DFT results

Q: What does HSE give for InPt<sub>3</sub> [C2/m]?
A: The DOS within ~0.4 eV of E<sub>F</sub> is 0.418 states/eV per atom.

Task: estimate the r²SCAN result for the Al<sub>2</sub>CuPd<sub>2</sub>Y<sub>3</sub>Mg (010) surface [Amm2] (6.2 Å film).
Answer: DOS within ~0.2 eV of E<sub>F</sub> 0.689 states/eV per atom

Task: estimate the r²SCAN result for a substitutional Ca impurity at the Ba site (Ca<sub>Ba</sub>) (next to 8 As and 6 Pd) in Pd<sub>3</sub>Ba<sub>2</sub>As<sub>3</sub> [Immm] (1 in 8).
Answer: substitution energy E<sub>sub</sub> 0.3 eV

Q: What does SevenNet-0 (machine-learned potential) give for the Fe<sub>3</sub>RuTi<sub>4</sub> (110) surface [P4/mmm] (10.4 Å film)?
A: The surface formation energy is 1.9 J m⁻².

Q: What does HSE give for a substitutional S impurity at the O site (S<sub>O</sub>) (site 2 of 3) in Mo<sub>2</sub>Ag<sub>6</sub>O<sub>7</sub>F<sub>3</sub>Cl [P3m1] (1 in 14) (remark: doubtful: it includes the strain energy of another functional's geometry)?
A: The substitution energy E<sub>sub</sub> is 1.8 eV.

Q: What does r2SCAN+SOC give for YRu2Ge2 [I4/mmm]?
A: The DOS within ~0.4 eV of E<sub>F</sub> is 0.491 states/eV per atom.

Q: What does DFT-LDA give for ZrSnTe10 [Amm2] (remark: doubtful: it includes the strain energy of another functional's geometry)?
A: The ΔE<sub>f</sub> is -0.2 eV per atom.

Q: What does r2SCAN+rVV10 give for a substitutional Pt impurity at the Ir site (Pt<sub>Ir</sub>) in IrRhB<sub>2</sub>O<sub>6</sub> [R-3] (1 in 4)?
A: The net spin magnetic moment per cell is 1 Bohr magnetons and the highest spin moment of any atom is 0.515 Bohr magnetons.